Simulation summary

With HSE06 (partly with r2SCAN force constants) + T-matrix and Boltzmann transport, we obtain for Bi incorporated on the Si sublattice (Bi$_\text{Si}$) in 4H-SiC (4H phase, defect on the Si h site, charge state +1, without free-carrier scattering, orientationally averaged) (remark: the same calculation in r2SCAN missed its lab check on dopants that give free carriers; the defect's scattering is probably a little low; rough, as it's largely extrapolated to long waves; from a small supercell, whose images affect the defect strongly) a κ$_L$ at 300 K with 1 × 10²¹ defects/cm³ of 38.2 W/m-K.